Calculated properties

| Compound | Symmetry | System | Theory | Computed min. direct gap [eV] |
|---|---|---|---|---|
| SiSe2 | Ibam | biaxial ε_∥ = +1.5%, (100) plane | PBE+D3 | 1.981 |
| ordered Sn0.5Si0.5O2 | Cmmm | (001) biaxial strain, ε_∥ = -3%, ε_⊥ = 0 | SCAN | 3.824 |
| ordered In0.25Ga0.75Te | P3m1 | +1.5% [1-100] uniaxial strain | r²SCAN+D4 | 0.731 |
| ordered Hf0.5Zr0.5O2 | P21 | biaxial ε_∥ = -3.6%, (001) plane | PBE0@PBE | 6.754 |